Compound & System & Method & Remark & Result \\
\hline
amorphous oxide of In and Ga in the atomic ratio 1:1 & defect-free & LAK ΔSCF on r2SCAN geometries & such values missed their lab check; a learned potential made the glass & sample-averaged shift in mean BE(O 1s) − BE(Ga 2p) from crystalline β-Ga2O3, 8 quenched samples -0.30 eV; change in the mean binding-energy difference O 1s minus Ga 2p relative to crystalline β-Ga2O3, lowest of 8 quenched samples -0.40 eV; maximum over 8 quenched samples of the change in the average O 1s minus Ga 2p binding-energy separation relative to crystalline β-Ga2O3 -0.17 eV; between-sample variability (1 s.d.) of the shift in the mean O 1s binding energy referenced to Ga 2p, for 8 quenched samples 0.08 eV; change in the mean O 1s − In 3d binding-energy difference relative to crystalline In2O3, mean over 8 quenched samples 0.10 eV; shift of the mean BE(O 1s) − BE(In 3d) versus crystalline In2O3, minimum over 8 quenched samples 0.01 eV \\
amorphous InGaZnO_x (In/Ga/Zn molar ratio 4/1/1) & defect-free & HSE06 ΔSCF on r2SCAN geometries & such values missed their lab check; a learned potential made the glass & sample-averaged shift in mean BE(O 1s) − BE(Ga 2p) from crystalline β-Ga2O3, 7 quenched samples -0.43 eV; change in the mean binding-energy difference O 1s minus Ga 2p relative to crystalline β-Ga2O3, lowest of 7 quenched samples -0.56 eV; maximum over 7 quenched samples of the change in the average O 1s minus Ga 2p binding-energy separation relative to crystalline β-Ga2O3 -0.31 eV; between-sample variability (1 s.d.) of the shift in the mean O 1s binding energy referenced to Ga 2p, for 7 quenched samples 0.09 eV; change in the mean O 1s − In 3d binding-energy difference relative to crystalline In2O3, mean over 7 quenched samples -0.02 eV; shift of the mean BE(O 1s) − BE(In 3d) versus crystalline In2O3, minimum over 7 quenched samples -0.09 eV \\
amorphous InGaZnO_x (In/Ga/Zn molar ratio 3/1/1) & defect-free & r2SCAN ΔSCF & such values missed their lab check; a learned potential made the glass & sample-averaged shift in mean BE(O 1s) − BE(Ga 2p) from crystalline β-Ga2O3, 8 quenched samples -0.41 eV; change in the mean binding-energy difference O 1s minus Ga 2p relative to crystalline β-Ga2O3, lowest of 8 quenched samples -0.46 eV; maximum over 8 quenched samples of the change in the average O 1s minus Ga 2p binding-energy separation relative to crystalline β-Ga2O3 -0.34 eV; between-sample variability (1 s.d.) of the shift in the mean O 1s binding energy referenced to Ga 2p, for 8 quenched samples 0.04 eV; change in the mean O 1s − In 3d binding-energy difference relative to crystalline In2O3, mean over 8 quenched samples 0.00 eV; shift of the mean BE(O 1s) − BE(In 3d) versus crystalline In2O3, minimum over 8 quenched samples -0.08 eV \\